compound; space group; system; method; result
BaPd2CTe; P4mm, tetragonal; same cell size and shape as BaPd2CSe; GGA-PBE; N(E) within ~0.2 eV of EF 0.390 states/eV per atom
fluorite-type cobalt disilicide; -; -; rVV10; "N(E) within ~0.2 eV of EF 0.359 states/eV per atom; ⟨vF⟩ 7.257 10⁵ m/s"